{"compound": "LiNbO3-type zinc metatitanate", "space_group": "R3c", "system": "substitutional Cu on the Zn site, substituted fraction x = 1/8", "method": "r2SCAN", "total spin magnetic moment of the cell [μB]": 1, "largest single-site spin moment (m_max) [μB]": 0.681}
{"compound": "rhombohedral KCa2O6I", "space_group": "R3", "system": "substitutional Sr on the K site, substituted fraction x = 1/4", "method": "r2SCAN+D3(BJ)", "remark": "doubtful", "total spin magnetic moment of the cell [μB]": 0.481, "largest single-site spin moment (m_max) [μB]": 0.024}
{"compound": "monoclinic Ga6NP3As2", "space_group": "Pm", "system": "neutral As vacancy (site 1 of 2), 24-atom simulation cell", "method": "PBEsol", "remark": "doubtful", "total spin magnetic moment of the cell [μB]": 0.119, "largest single-site spin moment (m_max) [μB]": 0.011}
{"compound": "monoclinic Sr2Nb2O7 (strontium pyroniobate)", "space_group": "C2/m", "system": "neutral Nb vacancy, 33-atom simulation cell", "method": "r2SCAN+D3(BJ)", "remark": "doubtful: the cell isn't fully relaxed", "total spin magnetic moment of the cell [μB]": 3, "largest single-site spin moment (m_max) [μB]": 0.747}
{"compound": "hexagonal MnWN2", "space_group": "P6_3/mmc", "system": "neutral N vacancy, 32-atom simulation cell", "method": "HSE06", "remark": "doubtful", "total spin magnetic moment of the cell [μB]": 35.01}
{"compound": "NaCa3RuO6", "space_group": "R-3c", "system": "Ir substituting for Ru, 1 in 4", "method": "r2SCAN", "remark": "not the ground state", "total spin magnetic moment of the cell [μB]": 11, "largest single-site spin moment (m_max) [μB]": 1.755}
{"compound": "W2Mo2S5Se3", "space_group": "Cm", "system": "V substituting for Mo (next to 3 S and 3 Se), 1 in 4", "method": "TASK", "remark": "doubtful: the moment doesn't fit the electron count, so bands are partly filled on this k-mesh", "total spin magnetic moment of the cell [μB]": 0.832, "largest single-site spin moment (m_max) [μB]": 0.964}
{"compound": "andalusite (Al2SiO5)", "system": "substitutional Hg on the Al site (5-fold site), substituted fraction x = 1/8", "method": "r2SCAN", "total spin magnetic moment of the cell [μB]": 1, "largest single-site spin moment (m_max) [μB]": 0.282}
{"compound": "NaAlPO4F", "space_group": "C2/c", "system": "Ge substituting for P, 1 in 4", "method": "r2SCAN+rVV10", "total spin magnetic moment of the cell [μB]": 1, "largest single-site spin moment (m_max) [μB]": 0.311}
{"compound": "rhombohedral MgTiF6 (magnesium hexafluorotitanate)", "space_group": "R-3", "system": "substitutional Bi on the Mg site, substituted fraction x = 1/4", "method": "MS1", "total spin magnetic moment of the cell [μB]": 1, "largest single-site spin moment (m_max) [μB]": 0.323}
{"compound": "scheelite-type strontium molybdate", "space_group": "I4_1/a", "system": "substitutional Ti on the Mo site, substituted fraction x = 1/4", "method": "r2SCAN", "total spin magnetic moment of the cell [μB]": 2}
{"compound": "rhombohedral MgB2GeO6", "space_group": "R-3", "system": "neutral B vacancy, 40-atom simulation cell", "method": "PBEsol+SOC", "total spin magnetic moment of the cell [μB]": 3, "largest single-site spin moment (m_max) [μB]": 0.683, "maximum absolute local orbital moment [μB]": 0.006}
{"compound": "rhombohedral Sc3InO6", "space_group": "R-3", "system": "substitutional Pb on the Sc site (site 1 of 2), substituted fraction x = 1/12", "method": "MS2", "total spin magnetic moment of the cell [μB]": 1, "largest single-site spin moment (m_max) [μB]": 0.276}
{"compound": "orthorhombic Mg2C3 (magnesium sesquicarbide)", "space_group": "Pnnm", "system": "substitutional Fe on the Mg site, substituted fraction x = 1/16", "method": "r2SCAN", "total spin magnetic moment of the cell [μB]": 4, "largest single-site spin moment (m_max) [μB]": 3.262}
{"compound": "GaAl3P2As2", "space_group": "Amm2", "system": "Sn substituting for As, 1 in 8", "method": "r2SCAN", "remark": "doubtful", "total spin magnetic moment of the cell [μB]": 0.220, "largest single-site spin moment (m_max) [μB]": 0.048}
{"compound": "rock-salt PbSe", "space_group": "Fm-3m", "system": "Pd substituting for Pb, 1 in 16", "method": "optB88-vdW", "remark": "doubtful: the moment doesn't fit the electron count, so bands are partly filled on this k-mesh", "total spin magnetic moment of the cell [μB]": 1.428, "largest single-site spin moment (m_max) [μB]": 0.560}
{"compound": "w-aluminum nitride", "system": "substitutional Ni on the Al site, substituted fraction x = 1/36", "method": "LDA", "total spin magnetic moment of the cell [μB]": 3, "largest single-site spin moment (m_max) [μB]": 1.646}
{"compound": "monoclinic MgGeNb2O8", "space_group": "Cm", "system": "neutral Mg self-interstitial, 36-atom simulation cell", "method": "PBEsol", "remark": "doubtful: the cell isn't fully relaxed", "total spin magnetic moment of the cell [μB]": 0.665, "largest single-site spin moment (m_max) [μB]": 0.201}
{"compound": "monoclinic In4Ga2P5As", "space_group": "Cm", "system": "neutral In vacancy (site 1 of 4), 36-atom simulation cell", "method": "r2SCAN", "remark": "doubtful: the moment doesn't fit the electron count, so bands are partly filled on this k-mesh", "total spin magnetic moment of the cell [μB]": 1.667, "largest single-site spin moment (m_max) [μB]": 0.438}
{"compound": "rhombohedral Cd6ZnS4Se3", "space_group": "R3m", "system": "neutral Cd vacancy (site 4 of 6), 42-atom simulation cell", "method": "rVV10", "remark": "doubtful: the moment doesn't fit the electron count, so bands are partly filled on this k-mesh", "total spin magnetic moment of the cell [μB]": 0.665, "largest single-site spin moment (m_max) [μB]": 0.079}
{"compound": "tetragonal SrCu2B2O6", "space_group": "I4/mcm", "system": "substitutional Ag on the Cu site, substituted fraction x = 1/8", "method": "PBEsol", "remark": "not the ground state", "total spin magnetic moment of the cell [μB]": 6, "largest single-site spin moment (m_max) [μB]": 0.605}
{"compound": "orthorhombic Cd3ZnS3Se", "space_group": "Amm2", "system": "substitutional Au on the Cd site (next to 2 S and 2 Se), substituted fraction x = 1/12", "method": "LDA", "remark": "doubtful: the moment doesn't fit the electron count, so bands are partly filled on this k-mesh", "total spin magnetic moment of the cell [μB]": 0.802, "largest single-site spin moment (m_max) [μB]": 0.167}
{"compound": "MnSnSe4", "space_group": "C2/m", "system": "neutral Se vacancy (next to 2 Mn and 1 Sn), 36-atom cell", "method": "HSE06", "total spin magnetic moment of the cell [μB]": 19.98, "largest single-site spin moment (m_max) [μB]": 4.061}
{"compound": "zircon-type lanthanum vanadate", "system": "substitutional Ca on the La site, substituted fraction x = 1/6", "method": "PBEsol", "total spin magnetic moment of the cell [μB]": 0.941, "largest single-site spin moment (m_max) [μB]": 0.055}